First-principles data

| Crystal | Case | Functional | Remark | Result |
|---|---|---|---|---|
| the aqueous cleavage of the In-O bond of InCl2(H2O)-OIn(OH)2(H2O) (a cluster model of In2O3) by HF with H3O⁺ | 3 further explicit waters, etchant at 1 mol/L, its parts already together, a path on which the metal first binds the new group | PBE0-D3(BJ)/SMD//B3LYP-D4 | this method missed its lab check; a structure keeps a stray imaginary mode; includes the metal's uptake of water; the metal may hold too few waters; forms with a further bridge, which can be much lower, were left out | Gibbs energy of the reactant complex relative to the separated reactants (25 °C) -90.8 kJ/mol |
| aqueous HF + H3O⁺ etch step on an oxidized Hf nitride surface (cluster Hf(OH)3-NHHf(OH)3, Hf-N bond broken) | explicit solvation by 3 extra waters, 1 molar etchant in preassociated form, bond from metal to entering group formed first | ωB97M-V/SMD//B3LYP-D4 | this method missed its lab check; includes the metal's uptake of water; the metal may hold too few waters; forms with a further bridge, which can be much lower, were left out | Gibbs energy of the reactant complex relative to the separated reactants (25 °C) -230.7 kJ/mol; Gibbs energy of the first transition state relative to the separated reactants (Hf-F forms, 25 °C) -198.5 kJ/mol; Gibbs energy of the second transition state relative to the separated reactants (Hf-N breaks and H transfer, 25 °C) -213.4 kJ/mol; Gibbs energy of the product complex relative to the separated reactants (25 °C) -343.3 kJ/mol |
| OH⁻ + N(CH3)4⁺ cleavage of GeH3-H at its Ge-H bond in water | with 3 extra water molecules treated explicitly, 1 mol L⁻¹ preassembled etchant, via an associative pathway | ωB97M-V/SMD//B3LYP-D4 | this method missed its lab check | Gibbs energy of the reactant complex relative to the separated reactants (25 °C) 19.4 kJ/mol; Gibbs energy of the first intermediate relative to the separated reactants (adduct, 25 °C) 96.9 kJ/mol; Gibbs energy of the second intermediate relative to the separated reactants (with the bond broken and a new group on the center, 25 °C) 97.9 kJ/mol; Gibbs energy of the product complex relative to the separated reactants (25 °C) 12.8 kJ/mol |
| breaking of the Si-O bond in Si(OH)3-OB(OH)3⁻ (a model cluster for borosilicate glass) by H2F3⁻ in aqueous solution | 1 M etchant, 3 more waters treated explicitly, associative channel | ωB97M-V/SMD//B3LYP-D4 | this method missed its lab check; continuum solvation is poor at so high a charge | Gibbs energy of the reactant complex relative to the separated reactants (25 °C) -3.7 kJ/mol; Gibbs energy of the first transition state relative to the separated reactants (Si-F forms, 25 °C) 38.9 kJ/mol; Gibbs energy of the first intermediate relative to the separated reactants (adduct, 25 °C) 31.2 kJ/mol; Gibbs energy of the second transition state relative to the separated reactants (H transfer, 25 °C) 36.7 kJ/mol; Gibbs energy of the second intermediate relative to the separated reactants (adduct, 25 °C) 14.8 kJ/mol; Gibbs energy of the third transition state relative to the separated reactants (Si-O breaks, 25 °C) 17.7 kJ/mol |
| hydrolysis of the Al–O bond in the Al2O3 cluster model AlCl2(H2O)-OAl(OH)2(H2O) by H2O in aqueous solution | neat H₂O, hydrolytic route, 3 added explicit H₂O | PBE0-D3(BJ)/SMD//B3LYP-D4 | this method missed its lab check; includes the metal's uptake of water; the metal may hold too few waters; forms with a further bridge, which can be much lower, were left out | Gibbs energy of the reactant complex relative to the separated reactants (25 °C) -36.2 kJ/mol; Gibbs energy of the transition state relative to the separated reactants (Al-O breaks, 25 °C) 17.6 kJ/mol; Gibbs energy of the product complex relative to the separated reactants (25 °C) -20.1 kJ/mol |
| Si-Si scission by OH⁻(aq) (Si model cluster: Si(SiH3)F2-SiH3) | 1 M etchant, 4 more waters treated explicitly, associative channel | PBE0-D3(BJ)/SMD//B3LYP-D4 | this method missed its lab check | Gibbs energy of the reactant complex relative to the separated reactants (25 °C) 28.2 kJ/mol; Gibbs energy of the first transition state relative to the separated reactants (Si-O forms and 2 H transfers, 25 °C) 24.8 kJ/mol; Gibbs energy of the intermediate relative to the separated reactants (adduct, 25 °C) -46.8 kJ/mol; Gibbs energy of the second transition state relative to the separated reactants (Si-Si breaks and H transfer, 25 °C) -4.7 kJ/mol; Gibbs energy of the product complex relative to the separated reactants (25 °C) -141.8 kJ/mol |
| Si-C bond scission in Si(OH)F2-CH3 (low-k SiCOH cluster model) by aqueous F⁻ in the presence of NH4⁺ | with 3 extra water molecules treated explicitly, 1 mol L⁻¹ preassembled etchant, via an associative pathway | LC-ωPBE-D3(BJ)/SMD//B3LYP-D4 | this method missed its lab check | Gibbs energy of the reactant complex relative to the separated reactants (25 °C) 16.5 kJ/mol; Gibbs energy of the first transition state relative to the separated reactants (Si-F forms, 25 °C) 37.1 kJ/mol; Gibbs energy of the first intermediate relative to the separated reactants (adduct, 25 °C) 17.2 kJ/mol; Gibbs energy of the second transition state relative to the separated reactants (Si-O forms and 2 H transfers, 25 °C) 128.9 kJ/mol; Gibbs energy of the second intermediate relative to the separated reactants (adduct, 25 °C) 117.7 kJ/mol; Gibbs energy of the third transition state relative to the separated reactants (2 H transfers, 25 °C) 128.7 kJ/mol |
| cleavage of the Si–N bond of the silicon nitride cluster model Si(OH)3-NH2 by H2SO4 in aqueous solution | with 3 extra water molecules treated explicitly, 1 mol L⁻¹ preassembled etchant, via an associative pathway | ωB97M-V/C-PCM//B3LYP-D4 | this method missed its lab check | Gibbs energy of the reactant complex relative to the separated reactants (25 °C) -37.2 kJ/mol |
| the aqueous cleavage of the Si-O bond of Si(CH3)3-OSi(OH)3 (a cluster model of a silylated oxide or low-k film) by two HF | 3 further explicit waters, etchant at 1 mol/L, its parts already together, direct path with no adduct | ωB97M-V/C-PCM//B3LYP-D4 | this method missed its lab check | Gibbs energy of the reactant complex relative to the separated reactants (25 °C) 27.3 kJ/mol |
| aqueous cleavage of the Si-O bond of Si(OH)3-OGe(OH)3 (a cluster model of SiGe's oxide) by HF with H3PO4 | with 3 extra water molecules treated explicitly, 1 mol L⁻¹ preassembled etchant, via an associative pathway | r²SCAN-D4/SMD//B3LYP-D4 | this method missed its lab check | Gibbs energy of the reactant complex relative to the separated reactants (25 °C) 6.3 kJ/mol; Gibbs energy of the first transition state relative to the separated reactants (Si-F forms and H transfer, 25 °C) 41.8 kJ/mol; Gibbs energy of the first intermediate relative to the separated reactants (adduct, 25 °C) 20.0 kJ/mol; Gibbs energy of the second transition state relative to the separated reactants (H transfer, 25 °C) 18.6 kJ/mol; Gibbs energy of the second intermediate relative to the separated reactants (adduct, 25 °C) 9.4 kJ/mol; Gibbs energy of the third transition state relative to the separated reactants (Si-O breaks, 25 °C) 17.6 kJ/mol |
| aqueous acid attack by H3O⁺ on cluster-modeled InN (InCl2(H2O)-NHIn(OH)2(H2O)) with hydrolytic In-N bond rupture | 1 M etchant, +3 explicit H2O, hydrolytic cleavage | ωB97M-V/C-PCM//B3LYP-D4 | this method missed its lab check; includes the metal's uptake of water; the metal may hold too few waters; forms with a further bridge, which can be much lower, were left out | Gibbs energy of the reactant complex relative to the separated reactants (25 °C) -93.3 kJ/mol; Gibbs energy of the transition state relative to the separated reactants (In-N breaks and H transfer, 25 °C) -18.5 kJ/mol; Gibbs energy of the product complex relative to the separated reactants (25 °C) -89.6 kJ/mol |
| NH3-assisted hydrolysis of the Si–Ge bond in the SiGe cluster model Si(GeH3)2(OH)-GeH3 in aqueous solution | direct mechanism with no adduct intermediate, 3 additional explicit waters, etchant concentration 1 mol/L | r²SCAN-D4/SMD//B3LYP-D4 | this method missed its lab check | Gibbs energy of the reactant complex relative to the separated reactants (25 °C) 3.5 kJ/mol; Gibbs energy of the first transition state relative to the separated reactants (Si-O forms, Si-Ge breaks and H transfer, 25 °C) 44.4 kJ/mol; Gibbs energy of the intermediate relative to the separated reactants (with the bond broken and a new group on the center, 25 °C) 13.3 kJ/mol; Gibbs energy of the second transition state relative to the separated reactants (H transfer, 25 °C) 14.0 kJ/mol; Gibbs energy of the product complex relative to the separated reactants (25 °C) -65.3 kJ/mol |
| aqueous cleavage of the Si-O bond of SiF-O at a bridgehead of the cage Si(OSiH2O)3SiH (a cluster model of SiO2) by F⁻ | 1 M etchant, 3 more waters treated explicitly, associative channel | ωB97M-V/C-PCM//B3LYP-D4 | this method missed its lab check | Gibbs energy of the reactant complex relative to the separated reactants (25 °C) 44.7 kJ/mol; Gibbs energy of the first transition state relative to the separated reactants (Si-F forms, 25 °C) 45.3 kJ/mol; Gibbs energy of the intermediate relative to the separated reactants (adduct, 25 °C) 5.2 kJ/mol; Gibbs energy of the second transition state relative to the separated reactants (Si-O breaks, 25 °C) 48.2 kJ/mol; Gibbs energy of the product complex relative to the separated reactants (25 °C) -6.6 kJ/mol |
| silicon–oxygen bond rupture by OH⁻ together with N(CH3)4⁺ in water for the Si(CH3)(OH)2–OSi(OH)3 cluster representing a low-k organosilicate | with 3 extra water molecules treated explicitly, 1 mol L⁻¹ preassembled etchant, via an associative pathway | PBE0-D3(BJ)/SMD//B3LYP-D4 | this method missed its lab check | Gibbs energy of the reactant complex relative to the separated reactants (25 °C) -36.9 kJ/mol; Gibbs energy of the first transition state relative to the separated reactants (Si-O forms, 25 °C) 29.4 kJ/mol; Gibbs energy of the intermediate relative to the separated reactants (adduct, 25 °C) 16.5 kJ/mol; Gibbs energy of the second transition state relative to the separated reactants (Si-O breaks, 25 °C) 40.0 kJ/mol; Gibbs energy of the product complex relative to the separated reactants (25 °C) -22.9 kJ/mol |
| F⁻-assisted Ge–Si bond oxidation by H2O2 in water for the GeH(OH)2-SiH3 cluster model of SiGe | 3 extra waters included explicitly, relative to the preassociated etchant at 1 M, multistep oxidation path | r²SCAN-D4/SMD//B3LYP-D4 | this method missed its lab check | Gibbs energy of the reactant complex relative to the separated reactants (25 °C) 5.1 kJ/mol; Gibbs energy of the first transition state relative to the separated reactants (Si-F forms, 25 °C) 59.5 kJ/mol; Gibbs energy of the first intermediate relative to the separated reactants (with the bond whole, 25 °C) 11.4 kJ/mol; Gibbs energy of the second intermediate relative to the separated reactants (with the bond broken and nothing in its place, 25 °C) 22.1 kJ/mol; Gibbs energy of the third intermediate relative to the separated reactants (with the bond broken and nothing in its place, 25 °C) 1.9 kJ/mol; Gibbs energy of the fourth intermediate relative to the separated reactants (with the bond broken and nothing in its place, 25 °C) 32.4 kJ/mol |
| reaction of HF with SiF-O in water that breaks its Si-O bond at a corner of the prism Si6O9, on the edge between the two triangles, with H at the other corners (cluster model of SiO2) | 1 M etchant, 3 more waters treated explicitly, associative channel | PBE0-D3(BJ)/SMD//B3LYP-D4 | this method missed its lab check | Gibbs energy of the reactant complex relative to the separated reactants (25 °C) 26.4 kJ/mol; Gibbs energy of the first transition state relative to the separated reactants (Si-F forms and H transfer, 25 °C) 48.6 kJ/mol; Gibbs energy of the first intermediate relative to the separated reactants (adduct, 25 °C) 30.0 kJ/mol; Gibbs energy of the second transition state relative to the separated reactants (Si-O forms, 25 °C) 55.6 kJ/mol; Gibbs energy of the second intermediate relative to the separated reactants (adduct, 25 °C) 56.0 kJ/mol; Gibbs energy of the third intermediate relative to the separated reactants (adduct, 25 °C) 49.8 kJ/mol |
| the aqueous oxidation of the Si-H bond of Si-H on the dimer of a nine-atom cage cut from Si(100) and capped with H (a cluster model of silicon) by H2O2 with HCl | 3 further explicit waters, etchant at 1 mol/L, its parts already together, one-step oxidation | r²SCAN-D4/SMD//B3LYP-D4 | this method missed its lab check | Gibbs energy of the reactant complex relative to the separated reactants (25 °C) 28.5 kJ/mol; Gibbs energy of the transition state relative to the separated reactants (Si-O forms, H-O forms, Si-H breaks, O-O breaks and H transfer, 25 °C) 79.2 kJ/mol; Gibbs energy of the product complex relative to the separated reactants (25 °C) -391.4 kJ/mol |
| the aqueous cleavage of the Zr-N bond of ZrF3-NH2 (a cluster model of the oxidised surface of a nitride of Zr) by HF | 3 further explicit waters, etchant at 1 mol/L, a path on which the metal first binds the new group | LC-ωPBE-D3(BJ)/SMD//B3LYP-D4 | this method missed its lab check; includes the metal's uptake of water; the metal may hold too few waters | Gibbs energy of the reactant complex relative to the separated reactants (25 °C) -147.0 kJ/mol; Gibbs energy of the first transition state relative to the separated reactants (Zr-F forms and H transfer, 25 °C) -102.7 kJ/mol; Gibbs energy of the intermediate relative to the separated reactants (with the bond whole and a new group other than water on the metal, 25 °C) -180.9 kJ/mol; Gibbs energy of the second transition state relative to the separated reactants (Zr-N breaks, 25 °C) -134.6 kJ/mol; Gibbs energy of the product complex relative to the separated reactants (25 °C) -185.6 kJ/mol |
| attack of aqueous F⁻, accompanied by NH4⁺, on SiGe (modeled by the SiH(GeH3)2-GeH3 cluster) with rupture of the Si–Ge bond | with 3 extra water molecules treated explicitly, 1 mol L⁻¹ preassembled etchant, via an associative pathway | PBE0-D3(BJ)/SMD//B3LYP-D4 | this method missed its lab check | Gibbs energy of the reactant complex relative to the separated reactants (25 °C) 28.0 kJ/mol; Gibbs energy of the first intermediate relative to the separated reactants (adduct, 25 °C) 61.6 kJ/mol; Gibbs energy of the second intermediate relative to the separated reactants (with the bond broken and a new group on the center, 25 °C) 89.2 kJ/mol; Gibbs energy of the third transition state relative to the separated reactants (Si-O forms and H transfer, 25 °C) 104.0 kJ/mol; Gibbs energy of the product complex relative to the separated reactants (25 °C) 18.5 kJ/mol |
| the aqueous cleavage of the Al-P bond of Al(OH)2(H2O)-PH2 (a cluster model of AlP) by HF | 3 further explicit waters, etchant at 1 mol/L, a path on which the metal first binds the new group | LC-ωPBE-D3(BJ)/SMD//B3LYP-D4 | this method missed its lab check; includes the metal's uptake of water; the metal may hold too few waters | Gibbs energy of the reactant complex relative to the separated reactants (25 °C) -17.1 kJ/mol; Gibbs energy of the first transition state relative to the separated reactants (Al-F forms and 3 H transfers, 25 °C) 19.7 kJ/mol; Gibbs energy of the first intermediate relative to the separated reactants (with the bond whole and a new group other than water on the metal, 25 °C) -48.5 kJ/mol; Gibbs energy of the second transition state relative to the separated reactants (H transfer, 25 °C) -14.4 kJ/mol; Gibbs energy of the second intermediate relative to the separated reactants (with the bond whole and a new group other than water on the metal, 25 °C) -97.1 kJ/mol; Gibbs energy of the product complex relative to the separated reactants (25 °C) -118.8 kJ/mol |
| aqueous Ge-O scission with HF as the etching species (GeH(SiH3)2-OH cluster for SiGe) | 1 M etchant, 3 more waters treated explicitly, associative channel | ωB97M-V/C-PCM//B3LYP-D4 | this method missed its lab check | Gibbs energy of the reactant complex relative to the separated reactants (25 °C) 18.0 kJ/mol; Gibbs energy of the first transition state relative to the separated reactants (Ge-F forms and 4 H transfers, 25 °C) 68.1 kJ/mol; Gibbs energy of the intermediate relative to the separated reactants (adduct, 25 °C) -0.5 kJ/mol; Gibbs energy of the product complex relative to the separated reactants (25 °C) 3.4 kJ/mol |
| reaction of AlCl2(H2O)–NHAl(OH)2(H2O) (model compound for AlN) with HF and the H3O⁺ ion that cleaves the Al–N linkage in water | explicit solvation by 3 extra waters, 1 molar etchant in preassociated form, bond from metal to entering group formed first | PBE0-D3(BJ)/SMD//B3LYP-D4 | this method missed its lab check; includes the metal's uptake of water; the metal may hold too few waters; forms with a further bridge, which can be much lower, were left out | Gibbs energy of the reactant complex relative to the separated reactants (25 °C) -53.9 kJ/mol; Gibbs energy of the first transition state relative to the separated reactants (Al-F forms, 25 °C) -28.2 kJ/mol; Gibbs energy of the intermediate relative to the separated reactants (with the bond whole and a new group other than water on the metal, 25 °C) -65.2 kJ/mol; Gibbs energy of the second transition state relative to the separated reactants (Al-N breaks, 25 °C) -11.9 kJ/mol; Gibbs energy of the product complex relative to the separated reactants (25 °C) -123.4 kJ/mol |
| the aqueous oxidation of the Al-N bond of Al(OH)2(H2O)-NH2 (a cluster model of AlN) by Br2 | 3 further explicit waters, etchant at 1 mol/L, multistep oxidation | ωB97M-V/C-PCM//B3LYP-D4 | this method missed its lab check; includes the metal's uptake of water; the metal may hold too few waters | Gibbs energy of the reactant complex relative to the separated reactants (25 °C) 18.7 kJ/mol; Gibbs energy of the first transition state relative to the separated reactants (N-Br forms, 25 °C) 91.3 kJ/mol; Gibbs energy of the first intermediate relative to the separated reactants (with the bond whole and no new group other than water on the metal, 25 °C) 23.4 kJ/mol; Gibbs energy of the second intermediate relative to the separated reactants (with the bond whole and no new group other than water on the metal after the oxidant has split, 25 °C) 3.6 kJ/mol; Gibbs energy of the product complex relative to the separated reactants (25 °C) -3.6 kJ/mol |
| aqueous-phase rupture of the Si–O linkage by HF in hafnium silicate modeled as the cluster SiF3-OHf(OH)3 | 1 M etchant, 3 more waters treated explicitly, associative channel | ωB97M-V/SMD//B3LYP-D4 | this method missed its lab check; includes the metal's uptake of water; the metal may hold too few waters; forms with a further bridge, which can be much lower, were left out | Gibbs energy of the reactant complex relative to the separated reactants (25 °C) -55.4 kJ/mol; Gibbs energy of the first transition state relative to the separated reactants (Si-F forms, 25 °C) -46.7 kJ/mol; Gibbs energy of the first intermediate relative to the separated reactants (adduct, 25 °C) -73.1 kJ/mol; Gibbs energy of the second transition state relative to the separated reactants (2 H transfers, 25 °C) -29.8 kJ/mol; Gibbs energy of the second intermediate relative to the separated reactants (adduct, 25 °C) -50.5 kJ/mol; Gibbs energy of the third transition state relative to the separated reactants (Si-O forms, 25 °C) -35.9 kJ/mol |
| the aqueous cleavage of the Sn-O bond of Sn(OH)3-OSn(OH)3 (a cluster model of SnO2) by H2PO4⁻ | 3 further explicit waters, etchant at 1 mol/L, a path on which the metal first binds the new group | ωB97M-V/C-PCM//B3LYP-D4 | this method missed its lab check; includes the metal's uptake of water; the metal may hold too few waters; forms with a further bridge, which can be much lower, were left out | Gibbs energy of the reactant complex relative to the separated reactants (25 °C) -106.7 kJ/mol; Gibbs energy of the first transition state relative to the separated reactants (Sn-O forms, 25 °C) -95.1 kJ/mol; Gibbs energy of the intermediate relative to the separated reactants (with the bond whole and a new group other than water on the metal, 25 °C) -138.9 kJ/mol; Gibbs energy of the product complex relative to the separated reactants (25 °C) -113.3 kJ/mol |
| aqueous cleavage of the Si-H bond of Si(OH)-H on an edge of a ten-atom cage cut from silicon and capped with H, as on a (100) face (a cluster model of silicon) by HF with H3O⁺ | with 3 extra water molecules treated explicitly, 1 mol L⁻¹ preassembled etchant, via an associative pathway | ωB97M-V/SMD//B3LYP-D4 | this method missed its lab check | Gibbs energy of the reactant complex relative to the separated reactants (25 °C) 19.4 kJ/mol; Gibbs energy of the first transition state relative to the separated reactants (Si-F forms and H transfer, 25 °C) 35.2 kJ/mol; Gibbs energy of the intermediate relative to the separated reactants (adduct, 25 °C) 34.5 kJ/mol; Gibbs energy of the second transition state relative to the separated reactants (Si-H breaks and 2 H transfers, 25 °C) 73.0 kJ/mol; Gibbs energy of the product complex relative to the separated reactants (25 °C) -71.9 kJ/mol |
| aqueous oxidation of the Si-H bond of SiH2(NH2)-H (a cluster model of hydrogen-rich nitride or polysilazane) by peracetic acid | multistep oxidation in 1 M etchant with 3 extra explicit solvent waters | PBE0-D3(BJ)/SMD//B3LYP-D4 | this method missed its lab check | Gibbs energy of the reactant complex relative to the separated reactants (25 °C) 16.1 kJ/mol; Gibbs energy of the intermediate relative to the separated reactants (adduct, 25 °C) -21.3 kJ/mol; Gibbs energy of the second transition state relative to the separated reactants (H-O forms, Si-H breaks and O-O breaks, 25 °C) 26.9 kJ/mol; Gibbs energy of the product complex relative to the separated reactants (25 °C) -453.1 kJ/mol |
| aqueous cleavage of the Si-B bond of SiH2(OH)-BH3⁻ (a cluster model of boron-doped silicon) by HF with H3O⁺ | 3 extra explicit H2O, [preassociated etchant] = 1 M, direct route, no adduct | ωB97M-V/C-PCM//B3LYP-D4 | this method missed its lab check | Gibbs energy of the reactant complex relative to the separated reactants (25 °C) -10.2 kJ/mol; Gibbs energy of the first transition state relative to the separated reactants (H transfer, 25 °C) 51.2 kJ/mol; Gibbs energy of the intermediate relative to the separated reactants (with the bond whole, 25 °C) -25.8 kJ/mol; Gibbs energy of the second transition state relative to the separated reactants (Si-F forms, Si-B breaks and 2 H transfers, 25 °C) -23.1 kJ/mol; Gibbs energy of the product complex relative to the separated reactants (25 °C) -111.7 kJ/mol |
| hydrolysis of the Ta–O bond in the Ta2O5 cluster model TaO(OH)2-OTaO(OH)2 by H2O in aqueous solution | no extra explicit H2O, [etchant] = 1 M, hydrolytic pathway | ωB97M-V/SMD//B3LYP-D4 | this method missed its lab check; includes the metal's uptake of water; the metal may hold too few waters; forms with a further bridge, which can be much lower, were left out | Gibbs energy of the reactant complex relative to the separated reactants (25 °C) -13.5 kJ/mol; Gibbs energy of the transition state relative to the separated reactants (Ta-O breaks, 25 °C) 33.8 kJ/mol; Gibbs energy of the product complex relative to the separated reactants (25 °C) 18.4 kJ/mol |
| aqueous Si-O scission with HF2⁻ as the etching species (Si(OH)2F-OSi(OH)3 cluster for SiO2) | 1 M etchant, 3 more waters treated explicitly, associative channel | DLPNO-CCSD(T)/CBS//B3LYP-D4 plus ωB97M-V/SMD solvation | this method missed its lab check | Gibbs energy of the reactant complex relative to the separated reactants (25 °C) -2.8 kJ/mol |
| wet-chemical oxidation of the Si-H bond in a Si(SiH3)2(OH)-H cluster representing silicon by aqueous ClO⁻ | multistep oxidation in 1 M etchant with 3 extra explicit solvent waters | ωB97M-V/SMD//B3LYP-D4 | this method missed its lab check | Gibbs energy of the reactant complex relative to the separated reactants (25 °C) 17.6 kJ/mol; Gibbs energy of the first transition state relative to the separated reactants (Si-O forms, 25 °C) 28.6 kJ/mol; Gibbs energy of the intermediate relative to the separated reactants (adduct, 25 °C) 23.4 kJ/mol; Gibbs energy of the second transition state relative to the separated reactants (H-O forms, Si-H breaks and O-Cl breaks, 25 °C) 70.9 kJ/mol; Gibbs energy of the product complex relative to the separated reactants (25 °C) -404.0 kJ/mol |
| aqueous Ga-As scission with HF as the etching species (Ga(OH)2(H2O)-AsH2 cluster for GaAs) | no further explicit waters, etchant at 1 mol/L, a path on which the metal first binds the new group | LC-ωPBE-D3(BJ)/SMD//B3LYP-D4 | this method missed its lab check; includes the metal's uptake of water; the metal may hold too few waters | Gibbs energy of the reactant complex relative to the separated reactants (25 °C) -11.4 kJ/mol; Gibbs energy of the first transition state relative to the separated reactants (Ga-F forms, Ga-O breaks and H transfer, 25 °C) 22.9 kJ/mol; Gibbs energy of the first intermediate relative to the separated reactants (with the bond whole and a new group other than water on the metal, 25 °C) -36.2 kJ/mol; Gibbs energy of the second transition state relative to the separated reactants (2 H transfers, 25 °C) 36.1 kJ/mol; Gibbs energy of the second intermediate relative to the separated reactants (with the bond whole and a new group other than water on the metal, 25 °C) -29.8 kJ/mol; Gibbs energy of the product complex relative to the separated reactants (25 °C) -22.7 kJ/mol |